compound & symmetry & case & functional & result \\
\hline
cubic ZrRhNiIn & F$\bar{4}$3m & Ga dopant on an In site (Ga$_{\mathrm{In}}$), 1 in 8 & PBEsol & near-Fermi-level density of states (DOS, window half-width ≈ 0.4 eV) 0.780 states/eV per atom \\
monoclinic Sr$_{2}$CaCu$_{3}$O$_{6}$ & C2/m & - & HSE12s+SOC & near-Fermi-level density of states (DOS, window half-width ≈ 0.4 eV) 0.148 states/eV per atom; ΔH$_{mix}$ relative to SrCuO$_{2}$ (P4/mmm) and CaCuO$_{2}$ (P4/mmm) 8.401 meV atom⁻¹ \\
rhombohedral Si$_{6}$C & R3m & - & PBEsol & near-Fermi-level density of states (DOS, window half-width ≈ 0.4 eV) 0.123 states/eV per atom \\
Ta2SnSe4 & Cm & neutral Ta-on-Se antisite (3-fold site), 35-atom cell & PBEsol & near-Fermi-level density of states (DOS, window half-width ≈ 0.4 eV) 0.321 states/eV per atom \\
trigonal Co$_{5}$Ni$_{2}$Ge$_{4}$ & P3m1 & Ga dopant on a Co site (Ga$_{\mathrm{Co}}$) (next to 7 Co, 6 Ge and 1 Ni), 1 in 15 & optPBE-vdW & near-Fermi-level density of states (DOS, window half-width ≈ 0.4 eV) 0.871 states/eV per atom; spin polarization P close to the Fermi level -26.17 %; total spin moment m$_{s}$ of the cell 6.858 μB; largest local spin magnetic moment μ$_{spin}$ 1.416 μB \\
MgRhPdGa & F-43m & - & optB88-vdW & near-Fermi-level density of states (DOS, window half-width ≈ 0.4 eV) 0.384 states/eV per atom \\
rhombohedral BaRuIn$_{3}$ & R$\bar{3}$m & Pt dopant on a Ru site (Pt$_{\mathrm{Ru}}$), 1 in 7 & HISS & near-Fermi-level density of states (DOS, window half-width ≈ 0.4 eV) 0.442 states/eV per atom \\
Pd3SbO8 & R-3m & neutral H interstitial, 24-atom cell & PBEsol & near-Fermi-level density of states (DOS, window half-width ≈ 0.4 eV) 0.366 states/eV per atom \\
tetragonal TiRhCo$_{2}$ & P4/mmm & Au dopant on a Rh site (Au$_{\mathrm{Rh}}$), 1 in 8 & r2SCAN+rVV10 & near-Fermi-level density of states (DOS, window half-width ≈ 0.4 eV) 1.052 states/eV per atom \\
C15 ScAl2 & Fd-3m & - & optB88-vdW & near-Fermi-level density of states (DOS, window half-width ≈ 0.4 eV) 0.550 states/eV per atom \\
trigonal HfZrTi$_{4}$N$_{6}$ & P3m1 & - & HSE12s & near-Fermi-level density of states (DOS, window half-width ≈ 0.4 eV) 0.325 states/eV per atom \\
tetragonal ZrPdAl$_{5}$ & P4/mmm & Ni dopant on a Pd site (Ni$_{\mathrm{Pd}}$), 1 in 4 & PBEsol & near-Fermi-level density of states (DOS, window half-width ≈ 0.4 eV) 0.392 states/eV per atom \\
Ba2CaBiO6 & R-3 & Na substituting for Ca, 1 in 4 & OFR2 & near-Fermi-level density of states (DOS, window half-width ≈ 0.4 eV) 0.907 states/eV per atom \\
orthorhombic HfZrTi$_{2}$Al$_{3}$ & Amm2 & - & HSE06 & near-Fermi-level density of states (DOS, window half-width ≈ 0.4 eV) 0.427 states/eV per atom \\
Ta2CN & P-3m1 & - & optB88-vdW & near-Fermi-level density of states (DOS, window half-width ≈ 0.4 eV) 0.454 states/eV per atom \\
orthorhombic FeAl$_{6}$ & Cmcm & Co dopant on an Al site (Co$_{\mathrm{Al}}$) (site 3 of 3), 1 in 24 & LDA & near-Fermi-level density of states (DOS, window half-width ≈ 0.4 eV) 0.366 states/eV per atom \\